With r2SCAN, we obtain for Ca$_{2}$InSnN (calcium indium tin nitride) (P4/mmm, #123) a ΔE$_{f}$ of -0.67 eV per atom.
Calculations on intermetallic NiRh$_{6}$Ir$_{2}$ (P$\bar{1}$, #2) with r2SCAN yield a ΔE$_{f}$ of 0.04 eV per atom.
Calculations on Sr$_{4}$CrNb$_{3}$O$_{12}$ (strontium chromium niobium oxide) (Im$\bar{3}$m, #229) with r2SCAN+U yield a ΔE$_{f}$ of -3.14 eV per atom.
Calculations on Nd$_{7}$O$_{5}$(SeO$_{3}$)$_{4}$Cl$_{3}$ (P$\bar{1}$, #2) with r2SCAN yield a ΔE$_{f}$ of -2.60 eV per atom.
Calculations on HgB$_{2}$C$_{8}$N$_{8}$ (P$\bar{3}$m1, #164) with r2SCAN+rVV10 yield a ΔE$_{f}$ of 0.37 eV per atom.
Calculations on Ba4SrLa3Te8 (R-3m) with r2SCAN+rVV10 yield a ΔE$_{f}$ of -1.98 eV per atom.
Calculations on Pd$_{12}$Ag$_{6}$Se (palladium silver selenide) (R$\bar{3}$, #148) with r2SCAN yield a ΔE$_{f}$ of -0.05 eV per atom.
Calculations on intermetallic Fe$_{14}$NiIr (Cmmm, #65) with r2SCAN yield a ΔE$_{f}$ of -0.06 eV per atom.